According to r2SCAN, harmonic, Ba2LaAuO6 (space group C2/m, #12) (element: Au) has a root-mean-square displacement of Au along one axis at 298 K by r2SCAN of 0.056 Å.